Simulation summary

Ba3BiFe2O8 (P-3m1); r²SCAN+U; net magnetic moment μ: 0.00 μ_B/atom
Rb2LiLuF6 (Fm-3m); r2SCAN; calculated minimum direct band gap: 7.15 eV
LiSr2ReN4 (P21/m); r²SCAN+SOC; magnitude of the valence-band spin splitting: 0.00 meV; valence-band spin-splitting coefficient α: 0.00 eV Å; spin-splitting energy ΔE (CB): 0.00 meV; spin-splitting strength α in the conduction band: 0.00 eV Å
Sc2CuAg3 (P4mm); r2SCAN; wavelength of the reflectance dip: 720 nm; minimum reflectance of the dip: 46 %